Compound; Case; Functional; Remark; Result
InGaZnO4 (amorphous); "O atom (neighbours Ga at 2.02 Å (which has 5 O), In at 2.08 Å (5 O), In at 2.10 Å (5 O), Zn at 2.40 Å (5 O); 2.55 Å from the defect) at an O vacancy holding one H (charge -1; as H on metal; the missing O was bonded to 1 In, 1 Ga and 1 Zn; nearest metals In at 1.6 Å, Ga at 1.7 Å, Zn at 2.5 Å, Zn at 2.7 Å and Ga at 3.7 Å)"; DFT (r2SCAN); "such values missed their lab check; a learned potential made the glass; metals trap two of the electrons, and in HSE06 such forms are almost never as stable as charge +1"; "C_Q(¹⁷O) 4.03 MHz; asymmetry parameter η of the electric field gradient tensor 0.08"
acetylacetone (enol) adsorbed on fluorinated monoclinic HfO2(-111), with 18.3 F per nm²; associative (non-dissociative) adsorption at 0.76 nm⁻²; RPBE-D3//r²SCAN+rVV10; "not checked against measurements; the surface is metastable, as it has a lower form; a bond of the surface opens"; binding energy to the surface (negative if bound) -1.48 eV